Calculated properties

1. FeB-type TiSi: WC (remark: doubtful: it includes the strain energy of another functional's geometry) formation energy -0.82 eV per atom; vs experiment: formation enthalpy = -164.6 kJ/mol (298 K)
2. GaAlO3 (space group Cm): revPBE formation energy -2.24 eV per atom
3. Ni2BC (space group Pmma, No. 51), periodic 1/1 multilayer: MACE-MPA-0 (machine-learned potential) formation energy 0.25 eV per atom
4. BaSrHfZrO6 (space group R-3m, No. 166), periodic 2/2 multilayer: PBEsol theoretical density 6.888 g/cm3, nearest-neighbor distance averaged over all atoms 2.241 Å, a 5.861 Å, length of lattice vector c 28.72 Å, average distance from Hf to its 6 nearest neighbors 2.064 Å, average distance from Zr to its 6 nearest neighbors 2.081 Å